{"compound": "GaAlAs2 in the P-4m2 structure with 6.25% substitution of Ga by Zn (6.8×10²⁰ cm⁻³)", "system": "ordered alloy, neutral dopants in a periodic supercell, undoped r2SCAN lattice parameters, without SOC", "method": "TASK on r2SCAN geometries", "remark": "not checked against measurements", "free holes per dopant": 1}
{"compound": "α-cristobalite SiO2(101) with 4.9 single silanols per nm²", "system": "adsorbed product of the step O-H* + VOCl3 → O-VCl3(OH)*, coverage 0.61 per nm²", "method": "r2SCAN on r2SCAN+rVV10 geometries", "remark": "the product may have lower forms", "E_vac(with adsorbate) − E_vac(without adsorbate) [eV]": 0.37}
{"compound": "bixbyite indium sesquioxide", "space_group": "Ia-3", "system": "Va(In)-Mg(In) complex, at In sites with 6 O neighbors (average 2.18 Å) and 6 O neighbors (average 2.19 Å), spin moment 0 μB in the -2 charge state and 1 μB in the -3 charge state, with the -2 charge state in a metastable structure", "method": "HISS", "remark": "one charge is never the lowest (negative U); a lower electronic state was found; the pair isn't bound at some charges; one vibration describes it poorly; the host also self-traps holes; such barriers missed their lab check, and real ones can be far lower", "height of the crossing point above the initial-state minimum in the configuration coordinate diagram, hole capture at q = -3 [eV]": 0.37}
{"compound": "a 3-atom Ni cluster on W(110), with half a layer of O in threefold hollows (2×1)", "system": "lowest form found, unreacted with the surface", "method": "r2SCAN+rVV10", "remark": "this method missed its lab check; a much lower form may have been missed; the heaped form may be barely stable, or a saddle", "Eb/n relative to isolated adatoms (positive = attractive) [eV]": 0.21, "energy cost of splitting off one atom as an isolated adatom [eV]": 0.38, "ΔE per atom relative to bulk metal [eV]": 0.75, "binding energy per atom relative to free atoms (positive = bound) [eV]": 4.10}
{"compound": "amorphous In-Ga oxide (In:Ga = 1:5)", "system": "In atom (bonded to 5 O and 1 H; to 5 O without the defect; 1.99 Å from the defect) at an O vacancy holding two H (charge 0; as two H on metals; the missing O was bonded to 1 In and 2 Ga; nearest metals Ga at 2.0 Å, In at 2.0 Å, Ga at 2.4 Å, Ga at 3.0 Å and Ga at 3.2 Å)", "method": "HSE06 on r2SCAN geometries", "remark": "such values missed their lab check, which had only other elements; a learned potential made the glass", "quadrupole coupling constant C_Q of ¹¹⁵In [MHz]": 192}
{"compound": "grain boundary diffusion of W along the Σ3(112)[1-10] symmetric tilt boundary of fcc Rh", "method": "DFT-PBEsol", "remark": "the same calculation in r2SCAN missed its lab check", "migration energy of the W–vacancy pair on Rh sites along [1-10] [eV]": 1.41, "migration energy of the W–vacancy pair on Rh sites along [11-1] [eV]": 1.50, "barrier to tungsten migration by an interstitial or interstitialcy mechanism along [1-10] [eV]": 0.76, "barrier to tungsten migration by an interstitial or interstitialcy mechanism along [11-1] [eV]": 0.76}
{"compound": "an O vacancy with added N near the interface of amorphous HfO2 on amorphous In2O3", "system": "6.5 Å into the amorphous In2O3 from interface 1", "method": "DFT-HSE06", "remark": "one site in one model; a lower structure may be missing; the defect moves or rebonds away from this site; includes a wider rearrangement of the stack; an unsure charge correction; its depth differs with its charge; not checked against measurements", "passivation reaction energy referenced to N2 molecules, with the Fermi level at mid-gap of amorphous In2O3 (negative = exothermic) [eV]": -4.22, "energy change on passivation from NH3, evolving 3/2 H2, with the Fermi level at midgap of amorphous In2O3 (exothermic < 0) [eV]": -3.11}
{"compound": "Cu", "space_group": "Fm-3m", "system": "randomly placed Ga atoms on Cu sites, 12.0 per 100 lattice sites", "method": "r2SCAN on PBEsol geometries", "approx. Cu share of PDOS(EF) [%]": 88, "approx. Ga share of PDOS(EF) [%]": 12}